Formula; Symmetry; Theory; Computed energy gap [eV]
YMn2Cm2O4NBr2; P-4m2; DFT-r2SCAN; 0.92
Ga2OC2N4; P-3c1; r2SCAN+rVV10; 2.48